Relaxed structures from a DFT study of these cases:
- an S vacancy with added F near the interface of amorphous Al2O3 on monolayer MoS2
- an S vacancy near the interface of amorphous Al2O3 on monolayer MoS2

They can include metastable forms and reference structures, such as a clean host or a free molecule. Learned potentials proposed many of the starting structures, and made any amorphous part.

A periodic cell (Al60FH8Mo16O94S32, charge -2, net moment 1 μB), relaxed in r2SCAN+rVV10:
211
Lattice="12.6898 0 0 0 10.9897 0 0 0 19.6064" pbc="T T T"
S 6.563 1.938 1.439
S 1.78 4.672 1.449
S 4.97 4.685 1.429
S 8.143 4.687 1.439
S 0.195 7.448 1.434
S 3.386 7.43 1.414
S 6.555 7.437 1.439
S 4.989 10.181 1.437
S 0.177 1.942 1.535
S 3.403 1.935 1.456
S 9.729 1.937 1.465
S 11.313 4.686 1.453
S 9.72 7.446 1.451
S 1.816 10.183 1.494
S 8.147 10.178 1.456
S 11.286 10.181 1.488
Mo 1.814 1.039 3.021
Mo 4.982 1.021 2.998
Mo 8.134 1.023 3.005
Mo 11.292 1.011 3.045
Mo 0.2 3.789 3.036
Mo 3.392 3.773 2.995
Mo 6.551 3.773 2.99
Mo 9.723 3.781 3.007
Mo 1.79 6.524 2.97
Mo 4.964 6.514 2.987
Mo 8.133 6.518 2.992
Mo 11.309 6.521 2.996
Mo 0.193 9.258 3.017
Mo 3.407 9.251 2.985
Mo 6.56 9.26 3.003
Mo 9.716 9.263 3.029
S 4.973 4.69 4.546
S 0.215 7.42 4.55
S 3.364 7.436 4.514
S 1.814 10.171 4.536
S 0.217 1.943 4.585
S 3.412 1.947 4.553
S 6.552 1.947 4.558
S 9.705 1.953 4.566
S 1.813 4.707 4.556
S 8.129 4.691 4.554
S 11.3 4.712 4.563
S 6.545 7.425 4.551
S 9.72 7.421 4.56
S 4.975 10.177 4.554
S 8.128 10.183 4.573
S 11.307 10.167 4.591
H 2.338 10.63 6.62
F 4.577 6.641 6.68
H 8.427 6.735 6.773
H 9.054 1.473 6.967
O 11.53 3.279 7.276
H 3.342 2.099 7.419
O 2.362 2.368 7.502
O 2.388 10.646 7.593
O 11.674 6.314 7.724
O 8.617 6.68 7.72
O 10.51 8.964 7.731
O 9.534 1.361 7.792
O 4.895 1.909 7.792
O 0.582 8.632 7.797
O 12.436 0.444 7.881
O 6.763 4.43 8.003
Al 11.276 1.804 8.07
O 3.942 4.575 8.112
O 1.112 5.082 8.103
Al 12.061 4.622 8.169
O 2.63 7.336 8.249
Al 10.28 7.335 8.205
O 5.251 9.849 8.166
Al 4.146 6.341 8.319
Al 0.744 6.861 8.295
Al 2.215 9.031 8.336
Al 11.944 9.712 8.267
Al 1.425 1.101 8.408
Al 5.37 3.492 8.407
Al 2.333 3.882 8.508
Al 5.542 0.511 8.611
Al 7.235 5.918 8.667
O 5.824 7.01 8.775
O 7.086 1.113 9.189
Al 5.766 8.665 9.307
O 0.646 2.53 9.356
Al 8.822 1.393 9.479
O 10.808 1.819 9.816
O 2.421 0.834 9.884
O 11.655 4.545 9.907
O 10.187 7.041 9.918
O 0.227 7.117 10.004
O 2.112 9.361 10.073
O 12.082 9.808 10.064
O 5.424 3.353 10.217
O 2.809 3.616 10.188
O 9.452 10.888 10.219
O 5.064 0.378 10.414
O 7.756 6.022 10.362
O 3.85 6.118 10.396
O 7.016 9.18 10.418
O 4.543 8.753 10.65
Al 3.416 10.555 10.641
O 8.212 2.554 10.704
Al 11.959 2.922 10.739
Al 1.88 2.275 10.784
Al 11.572 6.134 10.75
Al 11.182 0.152 10.859
Al 6.389 1.907 10.857
Al 0.573 8.642 10.907
Al 4.124 4.456 11.069
Al 8.361 9.989 11.202
Al 9.035 7.034 11.349
O 12.585 1.093 11.473
Al 3.489 7.494 11.455
Al 5.769 9.971 11.692
Al 6.92 5.54 11.817
O 0.679 3.223 11.896
O 9.332 8.71 11.902
O 7.205 0.151 12.025
O 10.712 3.348 12.127
O 10.284 6.029 12.103
O 1.824 7.816 12.06
Al 8.958 3.105 12.154
O 5.383 4.936 12.338
O 12.628 5.635 12.3
O 3.971 10.292 12.349
O 2.642 1.669 12.367
O 12.151 8.377 12.395
O 5.982 2.243 12.627
O 2.96 4.394 12.644
O 10.627 10.765 12.578
O 7.781 4.27 12.74
O 7.811 6.752 12.764
Al 0.766 1.593 12.966
Al 1.113 4.436 13.142
Al 11.036 4.817 13.141
O 6.268 9.027 13.142
Al 10.664 9.064 13.148
Al 0.558 7.109 13.164
O 4.104 7.173 13.165
O 8.873 1.796 13.297
Al 7.148 1.228 13.651
Al 3.233 2.76 13.721
Al 3.142 10.969 13.687
O 1.38 0.023 13.754
Al 10.369 1.034 13.756
Al 6.115 3.778 13.751
Al 3.546 5.628 13.934
Al 8.178 5.669 14.121
O 1.67 5.9 14.148
Al 4.905 8.47 14.076
O 12.031 1.553 14.158
O 1.513 2.903 14.266
O 12.25 4.348 14.399
O 9.702 4.724 14.354
O 9.503 8.589 14.532
O 4.371 3.911 14.564
O 3.805 1.296 14.661
O 12.161 7.115 14.709
O 6.624 5.218 14.814
Al 7.508 9.116 14.76
O 3.661 9.58 14.811
O 6.992 10.879 14.825
O 6.893 2.575 14.871
O 11.72 9.719 14.904
Al 0.282 10.923 15.101
O 9.82 0.411 15.266
O 6.014 8.262 15.441
Al 12.633 2.82 15.458
Al 0.054 5.62 15.745
O 3.815 6.026 15.683
O 8.503 6.514 15.749
Al 10.137 7.121 15.815
Al 12.58 8.349 16.012
Al 9.921 4.324 16.098
O 1.188 9.584 16.124
Al 10.053 9.781 16.076
O 0.54 1.257 16.286
O 10.833 2.805 16.309
Al 4.136 1.406 16.396
Al 4.328 4.432 16.416
Al 2.924 9.562 16.4
O 11.017 5.663 16.459
O 8.268 9.584 16.452
Al 7.017 2.732 16.634
O 0.674 4.114 16.6
Al 7.093 5.475 16.591
Al 9.879 1.374 16.737
O 1.012 6.957 16.678
Al 7.1 10.985 16.672
O 3.359 2.931 16.799
O 8.341 4.102 16.83
O 10.945 8.335 16.806
O 5.771 1.286 16.925
Al 2.74 6.657 16.964
O 5.892 4.08 17.059
Al 5.584 8.078 17.133
O 3.047 0.178 17.191
O 8.184 1.416 17.178
O 3.67 8.188 17.247
O 10.577 10.951 17.535
Al 2.03 3.754 17.623
O 6.319 6.648 17.634
Al 1.416 0.763 17.701
O 5.98 9.763 17.691
O 3.001 5.177 17.87
H 11.384 10.809 18.075
H 5.464 10.183 18.39
O 1.569 2.331 18.595
O 0.327 10.743 18.563
H 0.573 10.161 19.285
H 0.962 2.353 19.37

A periodic cell (Al60FH8Mo16O94S32, charge -3, net moment 2 μB), relaxed in r2SCAN+rVV10:
211
Lattice="12.6898 0 0 0 10.9897 0 0 0 19.6064" pbc="T T T"
S 3.73 1.715 1.476
S 6.853 1.709 1.522
S 9.974 1.715 1.488
S 2.083 4.414 1.531
S 11.604 4.416 1.521
S 5.27 4.454 1.521
S 8.429 4.456 1.525
S 0.504 7.123 1.469
S 3.679 7.175 1.515
S 6.851 7.202 1.536
S 10.014 7.194 1.528
S 5.266 9.94 1.518
S 8.434 9.94 1.533
S 0.477 1.652 1.621
S 2.074 9.935 1.552
S 11.594 9.933 1.577
Mo 2.207 0.835 3.081
Mo 5.268 0.799 3.074
Mo 8.428 0.798 3.083
Mo 11.483 0.82 3.102
Mo 0.497 3.52 3.104
Mo 3.699 3.511 3.077
Mo 6.848 3.539 3.084
Mo 9.999 3.519 3.083
Mo 2.079 6.249 3.07
Mo 5.265 6.275 3.084
Mo 8.433 6.277 3.085
Mo 11.618 6.256 3.065
Mo 0.489 8.88 3.075
Mo 3.687 9.005 3.067
Mo 6.847 9.034 3.088
Mo 10.007 9.015 3.1
S 0.501 1.653 4.626
S 6.844 1.705 4.642
S 2.101 4.427 4.639
S 5.264 4.447 4.642
S 11.597 4.447 4.622
S 8.429 4.452 4.646
S 3.668 7.183 4.632
S 6.848 7.202 4.643
S 10.028 7.18 4.64
S 2.063 9.925 4.572
S 5.249 9.943 4.631
S 11.627 9.93 4.625
S 3.731 1.712 4.665
S 9.969 1.722 4.677
S 0.505 7.115 4.665
S 8.428 9.946 4.653
H 2.023 10.714 6.58
H 8.165 7.2 6.829
H 8.896 0.784 7.186
O 11.35 3.313 7.299
H 3.273 2.151 7.41
O 2.309 2.428 7.516
O 2.113 10.736 7.548
O 11.52 6.356 7.721
O 8.43 6.923 7.72
O 9.359 1.341 7.818
O 4.909 2.038 7.78
O 0.501 8.657 7.772
O 10.425 9.053 7.757
O 12.294 0.514 7.892
O 6.231 10.107 7.86
Al 11.088 1.807 8.002
O 6.653 4.611 7.966
O 3.833 4.747 8.085
O 0.951 5.089 8.082
Al 11.904 4.658 8.162
Al 0.603 6.886 8.247
O 2.449 7.239 8.165
Al 10.149 7.422 8.186
Al 2.199 9.03 8.242
F 3.958 9.2 8.194
Al 11.893 9.763 8.249
Al 1.305 1.165 8.399
Al 5.286 3.645 8.357
Al 5.708 0.632 8.483
Al 2.215 3.94 8.491
O 5.569 7.164 8.54
Al 7.05 6.124 8.619
Al 3.919 6.419 8.684
Al 5.654 8.946 9.045
O 7.027 1.419 9.337
O 0.599 2.62 9.356
Al 8.803 1.547 9.554
O 10.712 1.916 9.777
O 2.276 0.849 9.899
O 11.543 4.598 9.911
O 10.057 7.075 9.895
O 4.934 0.083 10.041
O 0.113 7.149 9.983
O 2.01 9.317 10.017
O 12 9.868 10.061
O 5.378 3.582 10.195
O 2.781 3.662 10.16
O 9.351 0.018 10.279
O 7.541 6.19 10.336
O 6.914 9.166 10.363
O 3.697 6.175 10.47
Al 3.306 10.514 10.497
O 4.498 8.699 10.647
O 8.265 2.812 10.733
Al 11.892 2.98 10.719
Al 11.453 6.19 10.729
Al 1.827 2.332 10.767
Al 6.486 2.303 10.828
Al 11.095 0.204 10.858
Al 0.481 8.675 10.867
Al 4.027 4.511 11.12
Al 8.212 10.039 11.135
Al 8.912 7.117 11.315
O 12.461 1.194 11.461
Al 3.392 7.609 11.507
Al 5.662 9.95 11.571
Al 6.8 5.671 11.826
O 0.626 3.295 11.879
O 9.228 8.79 11.853
O 7.074 0.191 11.983
O 10.165 6.086 12.087
O 1.718 7.889 12.077
Al 8.943 3.256 12.249
O 10.69 3.42 12.164
O 3.886 10.406 12.223
O 12.528 5.7 12.305
O 2.575 1.758 12.367
O 5.279 5.04 12.367
O 12.039 8.411 12.371
O 5.945 2.368 12.553
O 2.874 4.464 12.646
O 10.587 10.812 12.589
O 7.679 4.383 12.735
O 7.73 6.847 12.771
Al 0.676 1.671 12.949
Al 1.024 4.5 13.144
Al 10.982 4.91 13.14
O 6.177 9.086 13.101
Al 10.549 9.105 13.087
Al 0.457 7.177 13.168
O 4.004 7.249 13.19
O 8.804 1.851 13.266
Al 3.078 0.082 13.586
Al 7.063 1.271 13.576
O 1.308 0.1 13.717
Al 10.304 1.089 13.747
Al 3.143 2.835 13.733
Al 6.04 3.865 13.753
Al 3.462 5.698 13.943
Al 8.105 5.746 14.112
O 1.585 5.964 14.144
Al 4.843 8.546 14.063
O 11.963 1.62 14.161
O 1.431 2.975 14.268
O 9.616 4.752 14.322
O 12.178 4.418 14.411
O 9.444 8.64 14.497
O 3.748 1.366 14.62
O 4.295 3.98 14.557
O 12.077 7.177 14.717
Al 7.44 9.185 14.712
O 3.607 9.68 14.741
O 6.811 2.627 14.823
O 6.551 5.295 14.813
O 6.928 10.944 14.783
O 11.657 9.794 14.945
Al 0.238 10.981 15.089
O 9.753 0.481 15.26
O 5.955 8.335 15.42
Al 12.566 2.875 15.47
O 3.736 6.085 15.684
O 8.452 6.566 15.734
Al 12.677 5.677 15.757
Al 10.083 7.184 15.8
Al 12.514 8.42 16.019
Al 9.849 4.378 16.079
O 1.153 9.623 16.063
Al 10.006 9.845 16.052
O 0.488 1.306 16.29
O 10.766 2.865 16.308
Al 2.881 9.634 16.34
Al 4.069 1.468 16.36
Al 4.246 4.496 16.426
O 10.941 5.714 16.445
O 8.211 9.646 16.406
Al 7.041 0.054 16.633
Al 6.944 2.782 16.595
O 0.61 4.166 16.613
Al 7.023 5.529 16.583
Al 9.818 1.432 16.737
O 0.939 7.014 16.681
O 3.285 2.989 16.779
O 8.266 4.152 16.797
O 10.87 8.39 16.805
O 5.708 1.344 16.879
O 5.822 4.132 17.035
Al 2.67 6.724 16.968
O 2.996 0.238 17.143
O 8.117 1.475 17.149
Al 5.525 8.144 17.112
O 3.614 8.258 17.2
O 10.529 0.02 17.524
Al 1.965 3.8 17.646
O 6.249 6.708 17.611
Al 1.374 0.807 17.708
O 5.928 9.825 17.663
O 2.939 5.231 17.86
H 11.306 10.847 18.095
H 5.473 10.218 18.418
O 0.359 10.704 18.549
O 1.535 2.365 18.608
H 0.576 10.258 19.372
H 1.071 2.325 19.484

A periodic cell (Al60FH8Mo16O94S32, charge -4, net moment 1 μB), relaxed in r2SCAN+rVV10:
211
Lattice="12.6898 0 0 0 10.9897 0 0 0 19.6064" pbc="T T T"
S 1.788 4.676 1.304
S 5.027 10.277 1.339
S 3.381 1.974 1.416
S 6.559 2.013 1.389
S 9.716 2.012 1.433
S 4.961 4.749 1.381
S 8.142 4.766 1.397
S 11.3 4.754 1.412
S 0.209 7.528 1.426
S 3.352 7.507 1.387
S 6.546 7.513 1.398
S 9.72 7.514 1.421
S 8.144 10.25 1.421
S 11.233 10.235 1.373
S 0.128 2.002 1.527
S 1.793 10.213 1.482
Mo 3.363 3.824 2.939
Mo 6.552 3.847 2.945
Mo 1.788 6.441 2.919
Mo 4.951 6.583 2.936
Mo 3.503 9.384 2.939
Mo 11.227 0.974 3.016
Mo 1.793 1.083 2.988
Mo 4.988 1.077 2.952
Mo 8.118 1.1 2.969
Mo 0.255 3.907 2.987
Mo 9.705 3.858 2.974
Mo 8.121 6.589 2.954
Mo 11.305 6.583 2.965
Mo 9.735 9.349 3.002
Mo 0.066 9.393 2.994
Mo 6.543 9.351 2.961
S 3.325 7.515 4.426
S 0.174 2.007 4.524
S 3.395 1.999 4.504
S 6.54 2.025 4.521
S 9.687 2.028 4.537
S 4.955 4.753 4.487
S 8.117 4.77 4.518
S 11.299 4.771 4.525
S 0.245 7.488 4.484
S 6.527 7.5 4.503
S 9.714 7.481 4.532
S 1.811 10.202 4.492
S 8.114 10.255 4.538
S 1.837 4.723 4.584
S 5.008 10.275 4.556
S 11.258 10.226 4.658
H 2.24 10.611 6.581
F 4.595 6.67 6.672
H 8.47 6.675 6.76
H 9.058 1.436 6.937
O 11.517 3.279 7.311
H 3.313 2.103 7.381
O 2.349 2.377 7.514
O 2.35 10.65 7.559
O 8.625 6.663 7.719
O 9.515 1.345 7.782
O 4.891 1.903 7.826
O 11.684 6.317 7.754
O 0.59 8.628 7.829
O 10.498 8.966 7.798
O 12.426 0.44 7.907
Al 11.252 1.787 8.05
O 6.773 4.413 8.038
O 3.954 4.581 8.124
O 1.117 5.082 8.133
Al 12.065 4.622 8.174
Al 10.281 7.326 8.212
O 5.152 9.831 8.239
Al 4.154 6.346 8.277
Al 0.751 6.862 8.303
O 2.64 7.334 8.266
Al 2.238 9.039 8.322
Al 11.951 9.706 8.274
Al 1.42 1.096 8.4
Al 5.372 3.485 8.416
Al 2.345 3.888 8.508
Al 5.52 0.496 8.624
Al 7.242 5.914 8.664
O 5.823 6.997 8.793
O 7.079 1.071 9.2
Al 5.747 8.644 9.339
O 0.652 2.517 9.378
Al 8.814 1.369 9.468
O 10.801 1.804 9.811
O 2.427 0.824 9.88
O 11.662 4.536 9.92
O 10.189 7.018 9.93
O 0.239 7.106 10.024
O 2.136 9.348 10.078
O 12.095 9.801 10.082
O 5.426 3.343 10.233
O 2.816 3.612 10.191
O 9.449 10.873 10.227
O 5.068 0.378 10.444
O 7.757 6.013 10.367
O 3.849 6.108 10.434
O 7.016 9.17 10.422
O 8.206 2.527 10.703
Al 11.966 2.904 10.728
O 4.563 8.729 10.707
Al 3.419 10.554 10.651
Al 1.889 2.27 10.781
Al 11.581 6.123 10.758
Al 11.18 0.142 10.859
Al 6.379 1.887 10.862
Al 0.585 8.634 10.912
Al 4.126 4.448 11.082
Al 8.361 9.971 11.21
Al 9.041 7.015 11.357
O 12.573 1.086 11.481
Al 3.492 7.479 11.485
Al 5.768 9.949 11.716
Al 6.923 5.517 11.819
O 0.68 3.211 11.903
O 9.334 8.692 11.907
O 7.21 0.122 12.049
Al 8.961 3.08 12.148
O 10.712 3.333 12.125
O 10.292 6.016 12.12
O 1.828 7.817 12.084
O 12.633 5.62 12.313
O 2.645 1.666 12.365
O 5.39 4.915 12.354
O 12.153 8.361 12.406
O 3.97 10.293 12.362
O 5.988 2.221 12.637
O 10.625 10.75 12.582
O 7.791 4.249 12.736
O 2.964 4.378 12.657
O 7.816 6.729 12.768
Al 0.766 1.585 12.966
Al 11.042 4.794 13.149
Al 1.116 4.419 13.153
Al 0.559 7.095 13.179
O 4.106 7.153 13.192
O 6.269 9.001 13.162
Al 10.667 9.051 13.159
O 8.878 1.776 13.297
O 1.383 0.009 13.74
Al 7.154 1.209 13.664
Al 3.234 2.742 13.734
Al 3.146 10.946 13.71
Al 10.374 1.017 13.765
Al 6.112 3.758 13.764
Al 3.548 5.605 13.956
Al 8.187 5.644 14.123
Al 4.913 8.442 14.107
O 12.034 1.542 14.158
O 1.673 5.882 14.156
O 1.515 2.884 14.273
O 12.256 4.326 14.411
O 9.706 4.695 14.36
O 9.499 8.574 14.535
O 4.366 3.89 14.582
O 3.798 1.281 14.678
O 12.163 7.09 14.722
O 6.63 5.199 14.81
Al 7.514 9.102 14.783
O 3.678 9.566 14.825
O 6.992 10.861 14.839
O 6.903 2.559 14.875
O 11.713 9.701 14.902
Al 0.295 10.885 15.095
O 9.817 0.398 15.272
Al 12.647 2.791 15.477
O 6.022 8.256 15.471
O 3.817 6.013 15.693
O 8.508 6.492 15.747
Al 0.059 5.589 15.767
Al 10.141 7.098 15.824
Al 12.587 8.318 16.03
Al 9.922 4.298 16.109
O 1.21 9.527 16.055
Al 10.06 9.766 16.084
O 0.546 1.213 16.28
O 10.835 2.781 16.318
Al 4.119 1.386 16.424
Al 2.93 9.539 16.414
Al 4.295 4.414 16.464
O 11.016 5.638 16.465
O 8.276 9.569 16.46
Al 7.009 2.706 16.643
O 0.687 4.085 16.617
Al 7.085 5.446 16.592
O 1.013 6.925 16.693
Al 7.094 10.962 16.697
Al 9.88 1.351 16.755
O 3.339 2.903 16.835
O 8.336 4.078 16.824
O 10.947 8.314 16.805
O 5.767 1.268 16.918
O 5.884 4.056 17.048
Al 2.744 6.638 16.985
O 3.029 0.154 17.187
O 8.182 1.395 17.18
Al 5.587 8.062 17.168
O 3.675 8.165 17.25
O 10.592 10.924 17.523
O 6.316 6.618 17.625
Al 1.394 0.722 17.726
Al 2.014 3.723 17.705
O 5.981 9.743 17.714
O 3.025 5.143 17.852
H 11.383 10.755 18.085
H 5.606 10.096 18.539
O 0.346 10.574 18.465
O 1.503 2.276 18.602
H 0.54 10.186 19.328
H 0.958 2.286 19.445

A periodic cell (Al60FH8Mo16O94S32, charge -4, net moment 1 μB), relaxed in r2SCAN+rVV10:
211
Lattice="12.6898 0 0 0 10.9897 0 0 0 19.6064" pbc="T T T"
S 1.747 4.675 1.292
S 11.185 10.239 1.305
S 4.979 10.271 1.324
S 3.344 1.968 1.398
S 6.504 2.008 1.371
S 9.662 2.009 1.387
S 4.913 4.74 1.365
S 11.254 4.738 1.356
S 8.085 4.758 1.36
S 0.172 7.518 1.361
S 3.309 7.502 1.375
S 6.492 7.515 1.372
S 9.657 7.511 1.36
S 8.083 10.252 1.382
S 0.094 1.988 1.487
S 1.778 10.205 1.451
Mo 4.94 1.066 2.94
Mo 8.074 1.097 2.937
Mo 3.316 3.814 2.922
Mo 6.509 3.844 2.926
Mo 0.199 3.891 2.947
Mo 9.66 3.856 2.928
Mo 1.738 6.451 2.901
Mo 4.908 6.576 2.912
Mo 8.073 6.582 2.915
Mo 11.251 6.582 2.889
Mo 9.69 9.349 2.942
Mo 0.021 9.389 2.921
Mo 3.471 9.371 2.935
Mo 6.495 9.351 2.94
Mo 11.179 0.971 2.963
Mo 1.753 1.072 2.962
S 0.155 7.505 4.395
S 3.305 7.489 4.435
S 0.12 1.995 4.485
S 3.343 1.988 4.489
S 6.503 2.019 4.499
S 9.652 2.027 4.496
S 1.773 4.716 4.541
S 4.908 4.75 4.475
S 8.085 4.768 4.484
S 11.253 4.781 4.472
S 6.491 7.492 4.481
S 9.675 7.482 4.474
S 1.747 10.179 4.459
S 8.084 10.25 4.5
S 11.22 10.218 4.591
S 4.971 10.269 4.552
F 1.523 6.871 6.568
H 2.102 10.62 6.593
H 8.519 6.817 6.76
H 9.011 1.515 6.915
H 3.23 2.245 7.285
O 11.496 3.393 7.34
O 2.296 2.577 7.43
O 2.349 10.853 7.512
O 8.646 6.792 7.723
O 9.456 1.439 7.768
O 4.837 2.013 7.849
O 11.705 6.388 7.757
O 10.645 9.027 7.782
O 12.392 0.549 7.872
Al 11.206 1.887 8.051
O 6.811 4.486 8.058
O 4.037 4.773 8.101
Al 0.835 7.012 8.127
O 0.838 8.855 8.057
Al 12.109 4.712 8.23
Al 10.345 7.407 8.226
Al 1.369 1.25 8.289
O 1.141 5.174 8.34
Al 12.076 9.793 8.304
Al 5.408 3.562 8.428
Al 2.42 4.049 8.441
O 4.74 9.901 8.444
Al 2.546 9.329 8.538
Al 7.27 6.011 8.636
O 5.797 7.086 8.623
O 3.006 7.634 8.554
Al 5.317 0.58 8.713
Al 4.138 6.386 8.799
O 6.974 1.039 9.193
O 0.543 2.602 9.341
Al 8.729 1.363 9.434
Al 5.616 8.69 9.37
O 2.413 1.044 9.728
O 10.737 1.841 9.808
O 10.188 7.068 9.937
O 11.615 4.603 9.954
O 0.285 7.194 9.991
O 2.846 3.705 10.127
O 12.094 9.861 10.11
O 5.447 3.384 10.249
O 9.404 10.895 10.213
O 6.971 9.266 10.309
O 2.228 9.632 10.332
O 7.697 6.088 10.366
O 4.963 0.536 10.532
O 3.921 6.068 10.566
Al 1.806 2.429 10.654
O 8.146 2.491 10.707
Al 11.905 2.949 10.705
Al 11.636 6.214 10.741
Al 11.139 0.172 10.837
Al 6.335 1.865 10.891
O 4.734 8.535 10.901
Al 0.648 8.71 10.89
Al 3.238 0.094 10.973
Al 4.16 4.379 11.153
Al 8.307 9.982 11.168
Al 9.049 7.014 11.355
O 12.522 1.117 11.46
Al 3.525 7.483 11.608
Al 6.936 5.502 11.837
Al 5.726 9.865 11.78
O 0.681 3.223 11.864
O 9.268 8.703 11.887
O 7.151 0.085 12.067
Al 8.957 3.037 12.132
O 10.695 3.339 12.116
O 10.337 6.074 12.135
O 1.859 7.802 12.119
O 2.663 1.595 12.157
O 12.672 5.616 12.309
O 5.416 4.888 12.412
O 12.169 8.355 12.391
O 4.028 10.308 12.447
O 10.629 10.718 12.567
O 5.954 2.206 12.671
O 7.811 4.219 12.732
O 3.009 4.279 12.655
O 7.847 6.692 12.788
Al 0.783 1.537 12.898
Al 1.135 4.378 13.14
Al 11.069 4.799 13.119
Al 10.646 9.009 13.086
Al 0.577 7.087 13.164
O 6.315 8.928 13.22
O 8.887 1.723 13.272
O 4.123 7.074 13.285
Al 7.159 1.161 13.67
Al 3.291 2.631 13.679
O 1.454 10.953 13.701
Al 10.395 0.978 13.754
Al 6.141 3.726 13.792
Al 3.2 10.731 13.872
Al 3.576 5.507 14.005
O 12.075 1.478 14.135
Al 8.225 5.609 14.137
O 1.563 2.781 14.182
O 1.715 5.794 14.17
Al 5.012 8.297 14.194
O 9.749 4.67 14.349
O 12.299 4.269 14.37
O 9.554 8.529 14.518
O 4.381 3.805 14.6
O 3.803 1.185 14.676
O 12.244 7.065 14.72
O 6.67 5.159 14.836
Al 7.579 9.058 14.797
O 6.943 2.515 14.881
O 3.767 9.416 14.93
O 11.766 9.68 14.948
O 7.03 10.813 14.854
Al 0.352 10.851 15.066
O 9.847 0.367 15.264
Al 12.687 2.735 15.441
O 6.123 8.173 15.541
Al 0.144 5.55 15.727
O 3.868 5.934 15.736
O 8.564 6.445 15.764
Al 10.197 7.055 15.827
Al 12.645 8.288 16.036
O 1.294 9.478 16.028
Al 9.98 4.26 16.093
Al 10.135 9.733 16.072
O 0.619 1.17 16.25
O 10.888 2.736 16.294
Al 4.16 1.316 16.431
O 11.091 5.592 16.435
Al 4.337 4.333 16.498
Al 2.983 9.44 16.512
O 8.347 9.529 16.46
Al 7.059 2.651 16.649
O 0.757 4.026 16.561
Al 7.144 5.39 16.617
Al 9.923 1.314 16.748
O 1.083 6.879 16.699
Al 7.152 10.908 16.709
O 8.396 4.023 16.817
O 11 8.266 16.807
O 5.811 1.207 16.912
O 3.379 2.824 16.852
Al 2.8 6.561 17.034
O 5.935 3.994 17.064
O 3.079 0.085 17.211
O 8.228 1.348 17.19
Al 5.673 7.996 17.24
O 3.747 8.075 17.334
O 10.643 10.894 17.512
Al 1.429 0.662 17.713
Al 2.039 3.649 17.697
O 6.394 6.543 17.683
O 6.052 9.691 17.749
O 3.061 5.054 17.884
H 11.433 10.714 18.071
O 0.388 10.48 18.413
O 1.496 2.216 18.587
H 5.684 10.052 18.576
H 0.558 10.119 19.294
H 0.94 2.229 19.427
